First-principles data

We ran HSE06-D3(BJ)//r²SCAN+rVV10 on the reaction Br* + H* → HBr(g) (recombinative desorption) at facing atoms of two dimer rows (Si-Br and Ge-H) on otherwise clean Si(001) 2×1 (simulation box cross-sectional area: 2.36 nm2) (remark: its k-points omit Γ, so the gap may be too wide) and found that its calculated gap of the thin slab with its surface states (before the step) is 0.92 eV, its highest occupied level of the slab (before the step, relative to vacuum) is -5.40 eV and its lowest unoccupied level of the slab (before the step, relative to vacuum) is -4.48 eV. We ran HSE06-D3(BJ)//r²SCAN+rVV10 on the etch step (*O)3SiF + HF(g) + HF(g) → (*O)2SiF2 + *OH + HF(g) (HF breaking the Si-O back bond, with a second HF as the proton's relay) on amorphous SiO2 with a surface F coverage of 4.1 nm⁻² (reacting Si: initial d(Si-F) = 1.56 Å, d(Si-O) = 1.61, 1.62, 1.64 Å, 1.64 Å bond broken, 1.45 nm² supercell) (remark: one edge is a state of the slab's back; one patch of a glass that a learned potential made; one site of one small amorphous model; the surface is metastable, as it has a lower form) and found that its calculated gap of the thin slab with its surface states (before the step) is 7.63 eV, its highest occupied level of the slab (before the step, relative to vacuum) is -9.82 eV, its lowest unoccupied level of the slab (before the step, relative to vacuum) is -2.19 eV, its calculated gap of the thin slab with its surface states (at the transition state) is 7.61 eV, its calculated gap of the thin slab with its surface states (after the step, with any gaseous product gone) is 7.66 eV and its highest occupied level of the slab (after the step, with any gaseous product gone, relative to vacuum) is -9.89 eV. When the reaction H2S(g) → SH* + H* (dissociative adsorption; SH goes to the In atom and H to the P atom) at two top atoms that face each other across a trough (bare In and bare P) on clean InP(110) (1.47 nm² cell) is calculated with HSE06-D3(BJ)//r²SCAN+rVV10 (remark: its k-points omit Γ, so the gap may be too wide), the calculated gap of the thin slab with its surface states (before the step) is 2.37 eV, the highest occupied level of the slab (before the step, relative to vacuum) is -5.83 eV, the lowest unoccupied level of the slab (before the step, relative to vacuum) is -3.46 eV, the calculated gap of the thin slab with its surface states (at the transition state) is 2.37 eV and the calculated gap of the thin slab with its surface states (with the products adsorbed) is 2.30 eV. When the etch step (*Ge)2(*GeF)GeF + H2O(g) → (*Ge)2(*GeF)Ge(OH) + HF(g) (H2O replacing F) on F/Ge(100)-(2×1) with F-Ge-Ge-F dimers (simulation box with 1.28 nm² in-plane area) is calculated with HSE06-D3(BJ)//r²SCAN+rVV10 (remark: its k-points omit Γ, so the gap may be too wide), the calculated gap of the thin slab with its surface states (before the step) is 1.74 eV, the highest occupied level of the slab (before the step, relative to vacuum) is -7.59 eV, the lowest unoccupied level of the slab (before the step, relative to vacuum) is -5.85 eV, the calculated gap of the thin slab with its surface states (at the transition state) is 1.70 eV, the calculated gap of the thin slab with its surface states (after the step, with any gaseous product gone) is 1.74 eV and the highest occupied level of the slab (after the step, with any gaseous product gone, relative to vacuum) is -7.22 eV. We ran HSE06-D3(BJ)//r²SCAN+rVV10 on the etch step (*N)(*O)2Si(OH) + H2O(g) → (*N)(*O)Si(OH)2 + *OH (H2O breaking the Si-O back bond, with a neighbouring group of the surface as the proton's relay) on amorphous Si2N2O terminated with 1.7 NH2, 3.4 OH and 3.4 NH groups per nm² (Si site, reactant r(Si-O) = 1.62, 1.63, 1.63 Å and r(Si-N) = 1.71 Å, rupture of the 1.63 Å bond, A_cell = 1.18 nm²) (remark: its edge-sharing tetrahedra may be unusually reactive; one patch of a glass that a learned potential made; one site of one small amorphous model; the surface is metastable, as it has a lower form) and found that its calculated gap of the thin slab with its surface states (with the products adsorbed) is 5.13 eV. When the etch step (*Si)3SiBr + H2O(g) + H2O(g) → (*Si)3Si(OH) + HBr(g) + H2O(g) (H2O replacing Br, with a second H2O as the proton's relay) on Si(111):Br (1 Br per top Si) (simulation box with 1.15 nm² in-plane area) is calculated with r²SCAN+rVV10 (remark: its k-points omit Γ, so the gap may be too wide), the calculated gap of the thin slab with its surface states (before the step) is 1.28 eV and the calculated gap of the thin slab with its surface states (after the step, with any gaseous product gone) is 1.29 eV. When the reaction Zn(C2H5)2(g) → ZnC2H5* + C2H5* (dissociative adsorption; ZnC2H5 goes to the Al adatom and C2H5 to the Al rest atom) at an adatom and the nearest rest atom (bare Al and bare Al) on clean Al-adatom-reconstructed AlN(0001)-2×2 (simulation box cross-sectional area: 1.00 nm2) is calculated with HSE06-D3(BJ)//r²SCAN+rVV10 (remark: its k-points omit Γ, so the gap may be too wide), the calculated gap of the thin slab with its surface states (before the step) is 1.88 eV, the highest occupied level of the slab (before the step, relative to vacuum) is -4.65 eV, the lowest unoccupied level of the slab (before the step, relative to vacuum) is -2.78 eV and the calculated gap of the thin slab with its surface states (with the products adsorbed) is 1.39 eV. When the etch step *GaBr + HBr(g) → *GaBr-Br + H (on 1 Sb), where Br is shared with Ga (HBr splitting its H-Br bond; once the site has reacted with 1 HBr) on bare GaSb(110) (1.58 nm² cell) is calculated with HSE06-D3(BJ)//r²SCAN+rVV10 (remark: its k-points omit Γ, so the gap may be too wide; the molecule first splits at other atoms; the saddle covers only a later part of the step), the calculated gap of the thin slab with its surface states (at the transition state) is 1.52 eV.